Computed values

Formula  Space group  System  Method  Remark  Result
monoclinic K2YBiS4  P2/m  Pb_Bi, sublattice concentration 1/4  DFT (r2SCAN)  -  a-axis length 7.105 Å; b 4.087 Å; unit-cell edge length c 7.700 Å; mean distance between the dopant and its 6 nearest neighbours 2.863 Å; ΔV/V (per-atom volumes) 0.090 %
Au4Sn2Sb  P21/m  Ga substituting for Au (7-fold site), 1 in 16  r2SCAN+SOC  -  near-Fermi-level density of states (DOS, window half-width ≈ 0.4 eV) 0.423 states/eV per atom
tetragonal ordered ZnS0.25Se0.75  I-42m  neutral V_Se (site 2 of 2), 32 atoms per supercell  DFT (r2SCAN)  -  mean outward displacement of first-shell atoms from the defect site -0.088 Å; maximum displacement of a host atom from its unrelaxed position 0.751 Å
pyrochlore Nd2Sn2O7  -  S_O (next to 4 Nd), sublattice concentration 1/28  OFR2  doubtful: it includes the strain energy of another functional's geometry  substitutional energy 5.3 eV
tetragonal BaMnNiP2  I-4m2  -  DFT (r2SCAN)  -  c33 134.2 GPa; c44 52.12 GPa; νH 0.233; vL (polycrystal) 5.544 km/s; polycrystalline shear wave velocity 3.273 km/s; θD from elastic constants 411.4 K
tetragonal Pt3Cu2Al10  I4/mmm  Co_Cu, sublattice concentration 1/4  MACE-MPA-0 (machine-learned potential)  -  substitutional energy -0.5 eV
MgPt2In  -  (100) slab, thickness ≈ 8 Å, indexed as {110} in the underlying tetragonal cell  optB86b-vdW  doubtful  near-Fermi-level density of states (DOS, window half-width ≈ 0.2 eV) 0.442 states/eV per atom
PtNi2Cu3  P3m1  -  DFT-PBEsol  without LO-TO splitting  highest phonon wavenumber at q = 0 (without LO–TO splitting) 285 1/cm
tetragonal Ag9Zn2Ga  P4/mmm  In_Zn, sublattice concentration 1/4  r2SCAN-L  -  near-Fermi-level density of states (DOS, window half-width ≈ 0.4 eV) 0.300 states/eV per atom
hexagonal YRh6Si4  P-6m2  neutral V_Si (9-fold site), 33 atoms per supercell  DFT (r2SCAN)  -  mean outward displacement of first-shell atoms from the defect site -0.038 Å; maximum displacement of a host atom from its unrelaxed position 0.089 Å
hexagonal Ta2NbV3N6  P-6  neutral vanadium on the Ta site (site 2 of 2), 36 atoms per supercell  DFT (r2SCAN)  -  near-Fermi-level density of states (DOS, window half-width ≈ 0.4 eV) 0.269 states/eV per atom
AsP  -  neutral V_P in a sheet, 32-atom simulation cell, P-rich chemical potentials  DFT (r2SCAN)  doubtful: a missing or small moment may come from starting with too little spin, or none  energy of formation 2.1 eV
orthorhombic La2Pd4Ga3Si  C222  Hg_Ga (4-fold site), sublattice concentration 1/9  DFT (r2SCAN)  -  a-axis length 6.138 Å; b 6.423 Å; unit-cell edge length c 9.920 Å; mean distance between the dopant and its 4 nearest neighbours 2.681 Å; ΔV/V (per-atom volumes) 1.268 %
Sc3Zn2In  P4/mmm  Mg substituting for In, 25% Mg  MGGAC  -  near-Fermi-level density of states (DOS, window half-width ≈ 0.4 eV) 0.635 states/eV per atom
orthorhombic BaMgSnAs2  Cmc21  -  PET-OMat-S (machine-learned potential)  -  minimum optical phonon frequency ω_min at the Γ point (imaginary modes negative) 47.13 1/cm
orthorhombic ordered AuBr0.5I0.5  Cmme  -  r2SCAN+D3(BJ)  -  a-axis length 5.944 Å; b 6.065 Å; unit-cell edge length c 13.29 Å
GeSiC  I-4m2  (100) surface, 8.3 Å film  r2SCAN+D3(BJ)  -  E_surf 1.6 J/m²
(010) monoclinic InGaS2Se surface  Cm  thickness t = 7.6 Å  hybrid DFT (HSE06)  -  theoretical minimum direct band gap 2.981 eV
PbB2ZrO6  R-3  neutral B vacancy, 30-atom cell, from the pure elements  hybrid DFT (HSE06)  -  energy of formation 11.0 eV
orthorhombic Ni3V2O8  Cmce  Zn_V, sublattice concentration 1/4  optPBE-vdW  doubtful: it includes the strain energy of another functional's geometry  substitutional energy 5.6 eV
Zr8Cr3Pt  C222  -  optPBE-vdW  -  magnetic moment 0.1 μB per atom
Ag3AuIn4O8  R-3m  -  SevenNet-l3i5+D3(BJ) (machine-learned potential)  -  θD from elastic constants 266.0 K
(100) tetragonal ordered In0.2Ga0.8Sb surface  I-4  thickness t = 14.7 Å  DFT-PBEsol  -  VBM depth below vacuum 4.8 eV
monoclinic Ag2ZnAlTe4  C2  -  hybrid DFT (HSE06)  -  theoretical electronic band gap 0.0 eV